DFT results

r²SCAN predicts that a (100)-oriented monoclinic Pd$_2$PtCo$_3$O$_6$ surface (C2/m, No. 12) (19.0 Å film) (remark: doubtful: it includes the strain energy of another functional's geometry) has a surface formation energy of 2.66 J m⁻². PBE gives a (10-10)-oriented trigonal NiZnSn$_2$ surface (P-3m1, No. 164) (14.7 Å film) a surface formation energy of 0.74 J m⁻². PET-OMat-S (machine-learned potential) gives the (110) surface of CoCuAl (F-43m) (3.9 Å film) a surface formation energy of 1.24 J m⁻². PET-OMat-S (machine-learned potential) gives a (100)-oriented tetragonal La$_2$Ni$_2$In surface (P4/mbm, No. 127) (7.5 Å film) a surface formation energy of 0.95 J m⁻². r²SCAN gives a (100)-oriented orthorhombic V$_3$B$_4$ surface (Immm, No. 71) (7.4 Å film) (remark: doubtful: it includes the strain energy of another functional's geometry) a surface formation energy of 3.87 J m⁻². PBEsol predicts that a (10-10)-oriented delta-Ni$_2$Al$_3$ surface (10.5 Å film) (remark: doubtful: it includes the strain energy of another functional's geometry) has a surface formation energy of 2.43 J m⁻². LDA gives a (010)-oriented wurtzite-derived MgGeN$_2$ surface (6.7 Å film) (remark: doubtful: it includes the strain energy of another functional's geometry) a surface formation energy of 1.94 J m⁻². LDA gives the (110) surface of MnNiAs (F-43m) (10.0 Å film) (remark: doubtful: it includes the strain energy of another functional's geometry) a surface formation energy of 1.82 J m⁻². RPBE gives the (010) surface of FeNiB2 (Amm2) (5.7 Å film) (remark: doubtful: it includes the strain energy of another functional's geometry) a surface formation energy of 2.83 J m⁻². r²SCAN predicts that a (010)-oriented monoclinic Ti$_5$Nb surface (Cm, No. 8) (5.7 Å film) has a surface formation energy of 2.07 J m⁻². r²SCAN gives a (111)-oriented K2PtCl6-type Rb$_2$TeCl$_6$ surface (6.1 Å film) a surface formation energy of 0.08 J m⁻². LDA gives a (11-20)-oriented trigonal B$_3$P$_2$Sb surface (P3m1, No. 156) (10.2 Å film) (remark: doubtful: it includes the strain energy of another functional's geometry) a surface formation energy of 1.56 J m⁻². WC predicts that a (100)-oriented B19 TiPt surface (6.9 Å film) (remark: doubtful: it includes the strain energy of another functional's geometry) has a surface formation energy of 2.11 J m⁻². PBE predicts that a (11-20)-oriented rhombohedral AuAlO$_2$ surface (R-3m, No. 166) (8.7 Å film) (remark: doubtful: it includes the strain energy of another functional's geometry) has a surface formation energy of 1.40 J m⁻². LDA gives the (101) surface of Co2B (I4/mcm) (4.8 Å film) (remark: doubtful: it includes the strain energy of another functional's geometry) a surface formation energy of 3.59 J m⁻². PET-OMAD-S (machine-learned potential) gives a (110)-oriented tetragonal Li$_2$GaPTe surface (P4/mmm, No. 123) (7.7 Å film) a surface formation energy of 0.36 J m⁻². MACE-MPA-0 (machine-learned potential) predicts that a (10-10)-oriented NiAs-type SnCu surface (14.3 Å film) has a surface formation energy of 0.63 J m⁻². PBE gives a (11-20)-oriented trigonal ordered Sn$_{0.5}$Si$_{1.5}$GeC surface (P3m1, No. 156) (3.6 Å film) a surface formation energy of 0.51 J m⁻². PBE gives the (001) surface of TiO2(B) (C2/m) (12.5 Å film) a surface formation energy of 0.42 J m⁻². In the lab, TiO2 (rutile, P42/mnm) shows a mean surface energy of 2.2 J/m² (calorimetry). PBEsol predicts that a (101)-oriented tetragonal AgO surface (P4$_2$/mmc, No. 131) (5.6 Å film) has a surface formation energy of 0.49 J m⁻². PET-MAD-S 1.6 (machine-learned potential) gives the (110) surface of TiAu4 (I4/m) (13.6 Å film) a surface formation energy of 1.26 J m⁻². WC predicts that a (001)-oriented tetragonal PdAu$_2$ surface (I4/mmm, No. 139) (6.0 Å film) (remark: doubtful: it includes the strain energy of another functional's geometry) has a surface formation energy of 1.46 J m⁻². LDA gives the (100) surface of NaZnSb (P4/nmm) (11.0 Å film) (remark: doubtful: it includes the strain energy of another functional's geometry) a surface formation energy of 0.48 J m⁻². PBE predicts that a (100)-oriented orthorhombic Ga$_2$AlNAs$_2$ surface (Imm2, No. 44) (5.6 Å film) (remark: doubtful: it includes the strain energy of another functional's geometry) has a surface formation energy of 0.70 J m⁻². r²SCAN predicts that a (001)-oriented NaCl-type AgCl surface (5.4 Å film) (remark: doubtful: it includes the strain energy of another functional's geometry) has a surface formation energy of 0.17 J m⁻². PET-OMat-S (machine-learned potential) predicts that the (100) surface of HfVO4 (Cmmm) (9.8 Å film) has a surface formation energy of 1.02 J m⁻². PBE gives a (100)-oriented orthorhombic TaV surface (Cmmm, No. 65) (4.8 Å film) a surface formation energy of 2.39 J m⁻². PBE+D3(BJ) predicts that a (111)-oriented cubic Mg$_3$Bi surface (Pm-3m, No. 221) (7.9 Å film) (remark: doubtful: it includes the strain energy of another functional's geometry) has a surface formation energy of 0.69 J m⁻². PBE gives a (001)-oriented MnP-type NiSi surface (Pnma, No. 62) (11.0 Å film) (remark: doubtful: it includes the strain energy of another functional's geometry) a surface formation energy of 1.94 J m⁻². MACE-MPA-0 (machine-learned potential) gives a (110)-oriented surface of hafnon (HfSiO$_4$) (9.3 Å film) a surface formation energy of 1.22 J m⁻². MACE-MPA-0 (machine-learned potential) gives a (010)-oriented monoclinic In$_2$AlPAs$_2$ surface (Cm, No. 8) (8.4 Å film) a surface formation energy of 0.53 J m⁻². PBEsol gives a (11-20)-oriented rhombohedral RuRh surface (R-3m, No. 166) (4.0 Å film) a surface formation energy of 3.05 J m⁻².